Computed values

r²SCAN run on monoclinic SrCa4(PO4)3F (No. 11) finished: ΔHf = -3.26 eV atom⁻¹
r²SCAN run on hexagonal LiCdSb (No. 194) finished: ΔHf = -0.30 eV atom⁻¹
r²SCAN run on orthorhombic Mg2Fe2O5 (No. 63) finished: ΔHf = -2.19 eV atom⁻¹
r2SCAN+rVV10 run on tetragonal Cu2MgSnTe4 (No. 121) finished: ΔHf = -0.36 eV atom⁻¹
r²SCAN run on tetragonal CuGaSnS4 (No. 82) finished: ΔHf = -0.59 eV atom⁻¹
r²SCAN run on inverse spinel Zn2SnO4 (No. 74) finished: ΔHf = -1.72 eV atom⁻¹
r2SCAN+rVV10 run on trigonal SrCd2Cl6 (No. 162) finished: ΔHf = -1.90 eV atom⁻¹
r²SCAN run on tetragonal NbRh4Pt4 (No. 139) finished: ΔHf = -0.38 eV atom⁻¹
r²SCAN run on NbAs2 (C2/m) finished: ΔHf = -0.61 eV atom⁻¹
r²SCAN run on tetragonal Co9Ge4B2 (No. 121) finished: ΔHf = -0.11 eV atom⁻¹
r²SCAN run on orthorhombic Hf2ZnB2 (No. 65) finished: ΔHf = -0.75 eV atom⁻¹
r²SCAN run on orthorhombic HfFeAl (No. 38) finished: ΔHf = -0.39 eV atom⁻¹
HSE06 run on pyrochlore Bi2Pt2O7 finished: ΔHf = -0.81 eV atom⁻¹
r²SCAN run on Ti3Tl (I4/mmm) finished: ΔHf = -0.06 eV atom⁻¹
r²SCAN run on tetragonal La2FeGa10 (No. 139) finished: ΔHf = -0.46 eV atom⁻¹
r2SCAN+rVV10 run on orthorhombic NaB3H8 (No. 31) finished: ΔHf = -0.21 eV atom⁻¹
r2SCAN+rVV10 run on trigonal Mg2Al2S5 (No. 164) finished: ΔHf = -1.45 eV atom⁻¹
r²SCAN run on ZrRhBi (F-43m) finished: ΔHf = -0.84 eV atom⁻¹
r²SCAN run on orthorhombic GaVO4 (No. 63), spin polarisation off finished: ΔHf = -2.33 eV atom⁻¹
r2SCAN+U run on triclinic LiV3O3F7 (No. 1) finished: ΔHf = -2.90 eV atom⁻¹
r2SCAN+rVV10 run on Pb7SnTe8 (Fm-3m) finished: ΔHf = -0.46 eV atom⁻¹
r2SCAN+rVV10 run on monoclinic Y2PtSn (No. 11) finished: ΔHf = -1.12 eV atom⁻¹
r²SCAN run on antiperovskite Li3OBr (No. 221) finished: ΔHf = -1.85 eV atom⁻¹
r²SCAN run on hexagonal In2AlN3 (No. 186), spin polarisation off finished: ΔHf = -0.50 eV atom⁻¹